Computed values

single W adatom on one layer of pseudomorphic Ru on Ir(111)
functional: r²SCAN+rVV10
remark: not checked against measurements; the program warned about an electronic state; the added element's arrangement is assumed
adatom migration barrier for hopping in the most favorable direction: 0.647 eV

fluorinated monoclinic HfO2(-111), with 18.3 F per nm², after adding 3.1 HF per nm², one impact of a neutral 25 eV Ar atom, normal incidence, impact parameter 1.60 Å to F (2.5 Å below the top) and 0.76 Å to another F (3.6 Å below the top), slab at 0 K
functional: DFT-r2SCAN
remark: not checked against measurements; one trajectory, not a mean; too near zero to tell its sign
post-impact energy of the relaxed slab and all species leaving it, kinetic energy excluded, with respect to the original slab and the isolated projectile: 0.13 eV

ScN (scandium nitride) in Fm-3m, no. 225, pure shear stress on the (111) plane in the [11-2] direction
functional: DFT-r2SCAN
lowest phonon frequency at 7% shear strain (small-supercell wavevectors, translational modes excluded, negative if imaginary): 2.89 THz

ligand dissociation step on Rh(100) (BH2OC(CF3)(CHC(CF3)(O))* → hfac* + BH2*), hfac: hexafluoroacetylacetonate
functional: RPBE//rev-vdW-DF2
remark: not checked against measurements; a lower, chelated state may have been missed
ΔE_rxn (species adsorbed separately): -0.63 eV

Pt in Fm-3m, Ru on Pt's site at the top of the slip by 1/6[11-2] on (111)
functional: PBEsol on r²SCAN geometries
remark: not checked against measurements; this method finds another magnetic state
segregation energy at the site closest to the fault plane (negative = bound): 0.031 eV
segregation energy at the lowest-energy site near the fault (negative = bound): -0.034 eV

α-cristobalite SiO2(101) with 4.9 single silanols per nm², band of the O-H stretch of OH bonded to Si (the higher in wavenumber of 2 such; one mode per cell) at the reacting site after the step Y-O-H* + HfCl4 → Y-O-HfCl3* + HCl (earlier: YCp3 binds at O-H and loses Cp as CpH, then H2O replaces the grafted group's Cp with OH, releasing CpH (twice)), 1.6 nm² cell
functional: r²SCAN+rVV10
remark: one OH had gained or lost an atom beforehand, which the equation doesn't show; the product may have lower forms
average length of the stretching bonds: 0.959 Å
bond-projected interatomic force constant in Cartesian coordinates: 50.7 eV/Å²

F⁻ attack on SiH(SiH3)2–H (molecular model of silicon) in water with rupture of the Si–H bond, 1 M etchant, no further explicit water, associative path
functional: DLPNO-CCSD(T)/CBS//B3LYP-D4 plus ωB97M-V/SMD solvation
remark: this method missed its lab check; with so few waters the separated reactants lie too high, so the etchant seems too reactive
free energy ΔG of the reaction intermediate referenced to infinitely separated reactants (adduct, 25 °C): -22.1 kJ/mol
ΔG of the product complex vs. separated reactants (25 °C): 63.9 kJ/mol

gas-phase reaction of RhCl3 with H2S giving the oxidative-addition product RhH(SH)Cl3
functional: ωB97X-D3(BJ)
reacting S-H bond distance in reactant 2: 1.34 Å
MBO of the reacting S–H bond in reactant 2: 0.99
sulfur partial charge in reactant 2 (Hirshfeld scheme): -0.13 e

non-crystalline In2O3, In atom (bonded to 5 O; 2.45 Å from the defect) at an O vacancy (charge 0; the missing O was bonded to 4 In; nearest metals In at 1.9 Å, In at 2.0 Å, In at 2.4 Å, In at 2.5 Å and In at 3.6 Å)
functional: DFT-r2SCAN
remark: such values missed their lab check, which had only other elements; a learned potential made the glass; it may ionize in a larger cell
quadrupole coupling constant C_Q of ¹¹⁵In: 180 MHz
EFG tensor asymmetry: 0.80

the aqueous cleavage of the Si-O bond of Si(CH3)F2-OSiH3 (a cluster model of a low-k organosilicate) by water, 3 further explicit waters, in pure water, an alternative to the lowest path found, associative path
functional: ωB97M-V/SMD//B3LYP-D4
remark: this method missed its lab check
maximum Gibbs energy rise from the reactants or any minimum to a later transition state at 25 °C: 77.5 kJ/mol

zincblende gallium phosphide in F-43m, no. 216, Ag_{Ga}, total spin moment of 1 μB in the -1 charge state and 0 μB in the -2 charge state
functional: DD-r²SCAN
remark: such values missed their lab check
FWHM at 0 K of the luminescence from electron capture by a centre of charge -1: 0.13 eV
FWHM at 0 K of the luminescence from hole capture by a centre of charge -2: 0.12 eV

*MoN(PF3) → *MoN + *PF3 on β-Mo2N(001) (Mo/N-terminated)
functional: harmonic transition-state theory on RPBE//rev-vdW-DF2
remark: no saddle was found on the path
common logarithm of the rate constant of the back reaction in s⁻¹ per site, at 300 °C and unit coverages: 13.1

PH3/Si(111)-(2×2) adatom/rest-atom reconstruction (bare), 0.65 intact molecules per nm²
functional: r²SCAN+rVV10
remark: the gap nearly closes, so it's sensitive to the cell and method
min. d(P–Si), adsorbate P to surface Si: 2.28 Å
maximum adsorption-induced P–H bond length change: -0.011 Å

Au on Si's site near the interface of pseudomorphic Si0.75Ge0.25 on Si(001), distance from interface 1 into Si0.75Ge0.25 = 2.1 Å, 4 bonds to Si
functional: DFT-HSE06
remark: one site in one model; one charge is only metastable
Franck–Condon (vertical) charge transition level, -1 → -2, above the Si0.75Ge0.25 valence band edge: 1.04 eV
E(q = -2, geometry of q = -1) − E(q = -2, relaxed geometry): 0.10 eV
Franck–Condon (vertical) charge transition level, -2 → -1, above the Si0.75Ge0.25 valence band edge: 0.83 eV
E(q = -1, geometry of q = -2) − E(q = -1, relaxed geometry): 0.11 eV
mass-weighted displacement ΔQ between charge states -1 and -2: 1.6 amu^½ Å

monoclinic zirconia in P21/c, no. 14, (Nb_{Zr}–Ga_{Zr}) defect complex, charge +1, spin 1/2, about C1 symmetry, nucleus: Zr with 7 O at 2.04 to 2.27 Å, 2.27 Å from the atom with the most spin
functional: r²SCAN on HSE06 geometries
remark: a lower, rearranged state exists
⁹¹Zr quadrupole coupling constant CQ: -33.0 MHz
spin density integrated over the atom's Voronoi cell: -0.014 electrons

CoSi2 (cobalt disilicide) in Fm-3m, no. 225, CaF2 prototype, tensile axis ∥ [211], all other σij = 0
functional: DFT-r2SCAN
remark: past the first instability in r2SCAN
true tensile stress at 17.5% strain: 26.3 GPa
true tensile stress at 20% strain: 29.6 GPa
true tensile stress at 22.5% strain: 31.9 GPa
true tensile stress at 25% strain: 32.6 GPa
true tensile stress at 26.2% strain: 32.2 GPa
true tensile stress at 27.5% strain: 29.8 GPa